Simulation summary

DFT-PBEsol run on Zr5MnSb2 (#140) finished: magnetic moment per atom = 0.14 μ_B/atom
DFT (r2SCAN) run on LiNi2Si (Fm-3m), (110) surface, 3.9 Å film finished: γ_surf = 1.20 J/m²
hybrid DFT (HSE06) run on strontium orthostannate (Sr2SnO4) (#64), substitutional titanium on the tin site, 1 in 4 finished: a-axis length = 5.659 Å, unit cell dimension b = 12.51 Å, cell length c = 5.726 Å, average of the 6 shortest interatomic distances from the doping site = 1.965 Å, ΔV_atom/V_atom = -2.256 %
r2SCAN+rVV10 run on TaMo3S4Se4 (#1) finished: mean density of states in a window of roughly ±0.4 eV centred on E_F = 0.281 states/eV per atom
MACE-MPA-0+D3(BJ) (machine-learned potential) run on CuIn2AsS2 (I-4m2) finished: bulk modulus B = 66 GPa
DFT (r2SCAN) run on Ti2NbRh2Cu2Al (Pmm2) finished: mean interatomic distance between niobium and its 4 nearest neighbouring atoms = 2.634 Å
DFT (LDA) run on PtSTe (Cm) finished: mean density of states in a window of roughly ±0.4 eV centred on E_F = 0.284 states/eV per atom
WC run on TaPt8 (I4/mmm), (110) surface, 5.9 Å film (remark: doubtful: it includes the strain energy of another functional's geometry) finished: γ_surf = 2.22 J/m²
AM05+U run on monoclinic zinc diarsenide, substitutional manganese on the arsenic site (site 3 of 4), 1 in 16 finished: cell spin magnetic moment = 4.008 Bohr magnetons, maximum local spin moment = 4.361 Bohr magnetons
DFT (r2SCAN) run on LaRhGa3 (#107) finished: a-axis length = 4.337 Å, cell length c = 10.51 Å
HISS run on Zr5Te6 (#164), substitutional lanthanum on the zirconium site (site 1 of 4), 1 in 15 finished: mean density of states in a window of roughly ±0.4 eV centred on E_F = 0.453 states/eV per atom
BLYP run on Sc2Rh6B (#225), neutral boron self-interstitial, 36-atom cell finished: mean density of states in a window of roughly ±0.4 eV centred on E_F = 0.698 states/eV per atom